First-principles data

Within HSE12+SOC, MgHfPd₂ in Fm3̄m, No. 225 is found to have a calculated bandgap of 0.00 eV. Within HSE06 hybrid DFT, h-magnesium oxide (at p = 4 GPa) is found to have a calculated bandgap of 5.23 eV. When MgO (rock-salt, Fm-3m) at ambient pressure is measured, the band gap is 8.0 eV (approximate value). Within RS-DDH, rubidium selenide in Fdd2, No. 43 (using the Cs₂Se cell parameters) is found to have a calculated bandgap of 3.24 eV. CaBi in P6₃/mmc, No. 194 was studied in DFT (PBEsol), where its calculated bandgap equals 0.00 eV.